Computed values

r²SCAN gives Cu6VWSe8 (space group F-43m) a fully spin-polarised energy range at the top of the valence band of 0.99 eV and a conduction band edge splitting ΔE_c between spin channels of 0.01 eV.